Computed values

Compound  Symmetry  System  Theory  Result
Hf2ZrTiN2  P2/m  2 + 2 superlattice  PBEsol+DMFT  largest long-lived d-shell local moment in the paramagnetic state 0.142 μ_B; largest instantaneous d-shell moment m_inst 1.488 μ_B; mass enhancement m*/m 1.060
B2 RhHf  -  -  PBEsol+DMFT  largest long-lived d-shell local moment in the paramagnetic state 0.081 μ_B; largest instantaneous d-shell moment m_inst 1.229 μ_B; mass enhancement m*/m 1.071
Fe3Co3Pt2  P21/m  2 + 2 superlattice  PBEsol+DMFT  largest long-lived d-shell local moment in the paramagnetic state 1.906 μ_B; largest instantaneous d-shell moment m_inst 2.462 μ_B; mass enhancement m*/m 3.025
GaTi2O  #194  -  PBEsol+DMFT  largest long-lived d-shell local moment in the paramagnetic state 0.188 μ_B; largest instantaneous d-shell moment m_inst 1.603 μ_B; mass enhancement m*/m 1.271
TiK2Cl5  #123  -  PBEsol+DMFT  largest long-lived d-shell local moment in the paramagnetic state 0.983 μ_B; largest instantaneous d-shell moment m_inst 1.404 μ_B
Au2Ti  Cmcm  -  PBEsol+DMFT  largest long-lived d-shell local moment in the paramagnetic state 0.473 μ_B; largest instantaneous d-shell moment m_inst 1.703 μ_B; mass enhancement m*/m 1.376
Co4NbLu  #216  -  PBEsol+DMFT  largest long-lived d-shell local moment in the paramagnetic state 0.235 μ_B; largest instantaneous d-shell moment m_inst 1.774 μ_B; mass enhancement m*/m 1.436
ZnNiSc  #74  -  PBEsol+DMFT  largest long-lived d-shell local moment in the paramagnetic state 0.047 μ_B; largest instantaneous d-shell moment m_inst 0.996 μ_B; mass enhancement m*/m 1.129
Cd3CoMg2  #166  -  PBEsol+DMFT  largest long-lived d-shell local moment in the paramagnetic state 0.565 μ_B; largest instantaneous d-shell moment m_inst 1.403 μ_B; mass enhancement m*/m 1.689